Formula, Space group, Method, Result
NaO8Pu3Rb4, "R-3m, #166", r²SCAN, net moment 0.81 μB per atom
SSe2Zr2, "C2/m, #12", r²SCAN, nearest neighbours (Zr–S) 2.57 Å; nearest neighbours (Zr–Se) 2.67 Å